DFT results

Calculations on Ba$_4$SbICl$_4$ (space group Cm) with PBEsol0+SOC (remark: doubtful: the cell and its end members may not have kept one structure) yield an excess enthalpy over a mechanical mixture of C2/m Ba$_4$SbI$_5$ and C2/m Ba$_4$SbCl$_5$ of -13.16 meV per atom.